Calculated properties

Ag3SiTe4 (Pmn2_1); r2SCAN; lattice parameter a 8.597 Å; unit-cell edge length b 7.662 Å; lattice constant c 7.377 Å; density 5.892 g cm⁻³; mean NN distance 2.617 Å
intermetallic Sc4Ag2TlAl (R-3m); HSE06 (remark: doubtful: it includes the strain energy of another functional's geometry); E_form -0.4 eV/atom